- Ti2Ta2N3 in #139: PBEsol E_f -1.50 eV per atom
- SrCuSeF in #129: PBEsol E_f -2.06 eV per atom
- Ba2Mg4NiPt in #6: MACE-MPA-0 (machine-learned potential) E_f -0.33 eV per atom
- CuAgSb2O4 in #31: MACE-MPA-0 (machine-learned potential) (remark: doubtful: it relaxed to a cell whose proportions differ from the given one's by over 8%) E_f -0.90 eV per atom
- Fe4ZnGa3 in #166: HSE06 E_f 0.06 eV per atom
- Sb4Se2S3 in #15: PBEsol+D3 (remark: doubtful: it includes the strain energy of another functional's geometry) E_f -0.12 eV per atom
- Hf4ZrSe8Te2 in #156: SCAN (remark: doubtful: it includes the strain energy of another functional's geometry) E_f -1.36 eV per atom
- Li3Zn in #225: PBEsol E_f -0.08 eV per atom
- Zr3TiSe in #221: N12 E_f 0.00 eV per atom
- Sn5C4Si in #8: r2SCAN E_f 0.70 eV per atom
- VMnFeIn in #216: r2SCAN (remark: doubtful) E_f -0.03 eV per atom
- Ti2Co4GeAl in #123: OFR2 (remark: doubtful: it includes the strain energy of another functional's geometry) E_f -0.48 eV per atom